Computed values

Q: What does DFT-PBEsol give for tungsten titanium tin sulfide (WTiSn2S8) (C2/m, #12)?
A: The density of states within about 0.4 eV of the Fermi level is 0.426 states/eV per atom, the shear modulus (Hill average) is 23.57 GPa, the Young's modulus (Hill average) is 58.07 GPa, the Poisson's ratio (Hill average) is 0.232, the longitudinal speed of sound in a polycrystal is 3.823 km/s and the transverse speed of sound in a polycrystal is 2.259 km/s.